Calculations on amorphous Ge₂₇Se₄₇Si₅Te₂₁ with r2SCAN+rVV10 (remark: a learned potential made the glass) yield a mass density ρm of 4.38 g/cm³.